{"formula": "Al3Zr", "sg": "I4/mmm", "case": "freestanding nanowire (growth direction [110], diameter 1.36 nm), D0₂₃-type, 48 atoms per period along the axis, Al36Zr12", "xc": "r2SCAN", "remark": "magnetic here, unlike the bulk, perhaps spuriously; functionals differ widely on its moments; its moments gain little, and may vanish with more k-points", "max. site magnetic moment [μB]": 0.37, "algebraically smallest magnetic moment on any atom (largest moment defined as positive) [μB]": -0.10, "signed sum of atomic magnetic moments in the 48-atom cell [μB]": 1.12}
{"formula": "TeZn", "sg": "F-43m", "case": "cleavage along the (111) plane, fracture surfaces ending in Zn and Te layers respectively, originally 2.65 Å apart", "xc": "r2SCAN", "remark": "may depend on the slab's thickness", "maximum local magnetic moment at large rigid separation [μB]": 0.11}
{"formula": "W2N", "sg": "I41/amd", "case": "free-standing 0.48 nm diameter [001] nanowire, 12 atoms per repeat, as W8N4", "xc": "PBEsol on rescaled r2SCAN geometries", "remark": "functionals differ widely on its moments", "max. site magnetic moment [μB]": 0.12, "algebraically smallest magnetic moment on any atom (largest moment defined as positive) [μB]": -0.12, "signed sum of atomic magnetic moments in the 12-atom cell [μB]": 0.00}